DFT results

Q: What does r²SCAN-D4//ωB97X-D3(BJ) give for the gas-phase dissociative electron attachment e⁻ + GeCl3(OCH2CF3) → GeCl3⁻ + OCH2CF3 (remark: not checked against measurements)?
A: The thermodynamic energy threshold E_thr at 0 K is -0.35 eV.